Calculated properties

compound, space group, method, r²SCAN adsorption energy E_ads of molecularly adsorbed N2 [eV]
(001)-oriented YZrGa4 surface, "I-4m2, no. 119", r2SCAN, -0.90
(11-20)-oriented ZrRu3Al2 surface, "P-3m1, no. 164", r2SCAN, -1.23